DFT results

Formula	System	Theory	Remark	Result
bismuth-doped β-Ga<sub>2</sub>O<sub>3</sub> (C2/m) at a doping level of 6.3×10²⁰ cm⁻³ (1.67% of the gallium sites)	periodically repeated neutral dopants, site with 6 O neighbors, r2SCAN lattice constants of the pristine host, no SOC	DFT (r2SCAN)	not checked against measurements	theoretical VBM-referenced mean energy of the in-gap impurity band (IB) 1.24 eV; theoretical lower edge of the in-gap impurity band relative to the VBM 1.18 eV; theoretical in-gap impurity band top (VBM = 0) 1.26 eV; electron filling of the in-gap dopant band 100 %; Bi character of the in-gap impurity band 27 %; contribution from the neighbours of Bi to the impurity band in the band gap 59 %
As-doped GaN (P63mc, 2.78% of N sites substituted, 1.2×10²¹ cm⁻³)	neutral dopants in a periodic supercell, undoped r2SCAN lattice parameters, without SOC	LAK on r2SCAN geometries	not checked against measurements; the valence band edge is ill-defined	theoretical VBM-referenced mean energy of the in-gap impurity band (IB) 0.25 eV; theoretical lower edge of the in-gap impurity band relative to the VBM 0.04 eV; theoretical in-gap impurity band top (VBM = 0) 0.54 eV; electron filling of the in-gap dopant band 100 %; As character of the in-gap impurity band 22 %; contribution from the neighbours of As to the impurity band in the band gap 16 %
Ru-substituted 2H-WSe<sub>2</sub> (P63/mmc, 4.17% of W replaced, N_Ru = 6.7×10²⁰ cm⁻³)	3D bulk layered phase, charge-neutral ordered dopants, undoped r2SCAN+rVV10 cell, mm2 dopant site, no spin-orbit	HSE06 on r2SCAN+rVV10 geometries	not checked against measurements; another form is close in energy, and other methods may prefer it	theoretical VBM-referenced mean energy of the in-gap impurity band (IB) 0.46 eV; theoretical lower edge of the in-gap impurity band relative to the VBM 0.38 eV; theoretical in-gap impurity band top (VBM = 0) 0.52 eV; electron filling of the in-gap dopant band 100 %; Ru character of the in-gap impurity band 14 %; contribution from the neighbours of Ru to the impurity band in the band gap 12 %
Br-substituted In<sub>2</sub>O<sub>3</sub> (Ia-3, 2.08% of O atoms replaced, dopant density 9.5×10²⁰ cm⁻³)	neutral dopants in a periodic supercell, undoped r2SCAN lattice parameters, without SOC	DFT (r2SCAN)	not checked against measurements	theoretical VBM-referenced mean energy of the in-gap impurity band (IB) 0.10 eV; theoretical lower edge of the in-gap impurity band relative to the VBM 0.07 eV; theoretical in-gap impurity band top (VBM = 0) 0.13 eV; electron filling of the in-gap dopant band 100 %; Br character of the in-gap impurity band 10 %; contribution from the neighbours of Br to the impurity band in the band gap 2 %
Pmc21 MgZnO<sub>2</sub> doped with 1.3×10^21 cm^-3 Sb on Zn sites (6.25% substitution)	chemically ordered alloy, supercell of neutral dopants, lattice constants from undoped r2SCAN, m dopant site, SOC not included	HSE06 on r2SCAN geometries	not checked against measurements; another form is close in energy, and other methods may prefer it	theoretical VBM-referenced mean energy of the in-gap impurity band (IB) 1.19 eV; theoretical lower edge of the in-gap impurity band relative to the VBM 1.08 eV; theoretical in-gap impurity band top (VBM = 0) 1.23 eV; electron filling of the in-gap dopant band 100 %; Sb character of the in-gap impurity band 24 %; contribution from the neighbours of Sb to the impurity band in the band gap 53 %